Computed values

potassium manganese oxide K3MnO4 [I-42m] by HSE06 -> net spin moment 0.25 μB per atom
Ca2NiN2 [C2/m], +0.5% uniaxial strain along [010] by HISS (remark: doubtful) -> computed direct band gap 0.889 eV
scandium tin oxide Sc3SnO2 [P6_3/mmc] by HSE06 (remark: without LO-TO splitting) -> top zone-centre optical mode 418 cm^-1
Mg2Zn2Se3Te [P3m1] by PBEsol0 -> computed direct band gap 2.228 eV
intermetallic LaCoGa2 [Cmcm] by PET-OMat-S (machine-learned potential) -> K0 78 GPa
intermetallic La4NiPt3Sn2 [Cm], +2% biaxial strain parallel to (010) by r2SCAN -> length of lattice vector a 8.795 Å, lattice parameter b 7.538 Å, c 7.865 Å, crystal density 9.531 g cm⁻³, nearest-neighbor distance averaged over all atoms 2.857 Å, shortest bond length from Sn to its first coordination sphere 2.733 Å
AlScYLaO6 [R3], -0.5% [11-20] uniaxial strain by LDA (remark: doubtful) -> harmonic mean of the directional hole effective masses 1.800 m0
intermetallic LaPt4CuGa2 [C2/m], +0.75% biaxial strain parallel to (001) by BLYP -> D(E) averaged from about 0.2 eV below to about 0.2 eV above EF 0.416 states/eV per atom
C6H8Al2O4 [P-1], +2% [001] uniaxial strain by PET-OMat-S+D3(BJ) (machine-learned potential) -> average volume per atom 9.5 A^3/atom
Bi6S2Te7 [C2/m], -4.5% biaxial strain in (100), no Poisson relaxation by HSE06+D3(BJ) -> computed direct band gap 0.624 eV
pyrite-type SiN2, +2.4% [001] uniaxial strain by HSE06 -> computed direct band gap 7.231 eV, E(ε) − E(0) 8.953 meV/atom, stress along the uniaxial loading direction (positive for tension) 16.44 GPa
Au5PS4Cl2 [Cm] by r2SCAN+D4 -> average volume per atom 22.4 A^3/atom
Ba2CoB2O6 [R-3m] by PBEsol+SOC -> D(E) averaged from about 0.4 eV below to about 0.4 eV above EF 0.337 states/eV per atom, largest local spin magnetic moment μ_spin 2.580 Bohr magnetons, max. abs. orbital moment on a single atom 0.376 Bohr magnetons
intermetallic W2Ru7Ir [P3m1] by r2SCAN -> D(E) averaged from about 0.2 eV below to about 0.2 eV above EF 0.816 states/eV per atom
tantalum niobium nitride TaNbN2 [Imm2] by PET-MAD-S 1.6 (machine-learned potential) -> modulus of rigidity (Hill average) 215.4 GPa, Hill Young's modulus EH 512.0 GPa, Poisson's ratio (Voigt–Reuss–Hill average) 0.189, polycrystalline longitudinal sound velocity 6.960 km/s, transverse elastic wave velocity in the polycrystal 4.311 km/s, Debye temperature (elastic) 640.0 K
SiCl3 [R-3], at 0.5 GPa by HSEsol -> strong-absorption onset (α = 10 μm⁻¹) 6.433 eV, spectral reflectance at 589 nm 7.336 %, n(589 nm) 1.743, extinction coefficient κ (λ = 589 nm) 0.000, n(193 nm) 2.406, extinction coefficient κ (λ = 193 nm) 0.123